Calculated properties

LAK on r²SCAN geometries predicts that a Ga atom (bonded to 4 O; 3.83 Å from the defect) at interstitial H (charge +1; as a hydroxyl; nearest metals In at 2.5 Å, Zn at 2.6 Å, Zn at 2.8 Å, Ga at 2.9 Å and Zn at 3.2 Å) in a-InGaZnO4 (low density, 5.53 g/cc) (remark: such values missed their lab check; a learned potential made the glass) has a nuclear quadrupole coupling constant C_Q of ⁷¹Ga of -4.9 MHz.